## Os2Al3 (I4/mmm), suspended (110)-oriented film, 1.32 nm in thickness,, 6 atomic layers
PBEsol on rescaled r2SCAN geometries results
remark: this method missed its lab check on elements' work functions
work function: 4.92 eV

## Ti (P63/mmc), suspended (0001)-oriented film, 1.16 nm in thickness,, 5 atomic layers
RPBE on rescaled r2SCAN geometries results
remark: this method missed its lab check on elements' work functions
work function: 4.00 eV

## Mo3Si (Pm-3n), free-standing 0.59 nm diameter [111] nanowire, 16 atoms per repeat, as Mo12Si4
RPBE on rescaled r2SCAN geometries results
remark: this method missed its lab check on elements' work functions; counted from a Fermi level inside its gap
work function: 3.66 eV

## H adsorbed on clean Rh(100), coverage 20.9 nm⁻², 1.15 nm² cell
RPBE//r2SCAN+rVV10 results
remark: r2SCAN+rVV10 missed its lab check on level shifts; r2SCAN+rVV10's magnetism here may be an artefact
work function: 5.23 eV
change in work function from the unmodified surface: 0.30 eV

## PdSi (Pnma), suspended (010)-oriented film, 1.21 nm in thickness,, 7 atomic layers
PBEsol on rescaled r2SCAN geometries results
remark: this method missed its lab check on elements' work functions
work function: 4.72 eV

## Cp adsorbates on NiAl(100) with Al termination, 1.49 nm² cell
rev-vdW-DF2 results
Φ at 0.7 adsorbates per nm²: 4.03 eV
mean net charge per adsorbate from Bader analysis, coverage 0.7 per nm²: -2.02 e
Φ at 1.3 adsorbates per nm²: 3.90 eV
mean net charge per adsorbate from Bader analysis, coverage 1.3 per nm²: -2.02 e
Φ at 2.0 adsorbates per nm²: 3.79 eV
mean net charge per adsorbate from Bader analysis, coverage 2.0 per nm²: -2.02 e

## adlayer of CuCp on Al/Cu-terminated θ-CuAl2(101), 1.41 nm² cell
rev-vdW-DF2 results
remark: may be far too high, as forms that rebuild the surface were set aside
Φ at 5.0 adsorbates per nm²: 4.73 eV
mean net charge per adsorbate from Bader analysis, coverage 5.0 per nm²: -0.81 e

## Pt2Si (I4/mmm), free-standing [110] NW (diameter 0.46 nm), 6 atoms per repeat, as Pt4Si2
DFT (r2SCAN) results
remark: this method missed its lab check on elements' work functions; partly reconstructed from the ideal cut
work function: 4.70 eV